Crystal	Symmetry	Case	Functional	Result
NiPd2CuSn4	C2/m	uniaxially strained by +2.4% along [001]	DFT (PBEsol)	D(E) averaged from about 0.2 eV below to about 0.2 eV above EF 0.468 states/eV per atom; ΔE vs. the undeformed cell 2.103 meV atom⁻¹; uniaxial stress σ (positive in tension) 1.449 GPa
L21 TiCu2Al	-	-	HSE03	D(E) averaged from about 0.2 eV below to about 0.2 eV above EF 0.342 states/eV per atom; Fermi velocity averaged over the Fermi surface 6.323 10⁵ m/s